Simulation summary

CuAu-ordered Ga0.5Al0.5N by SCAN (remark: doubtful: it includes the strain energy of another functional's geometry) → energy difference ΔE with respect to the C2/m phase -186.6 meV/atom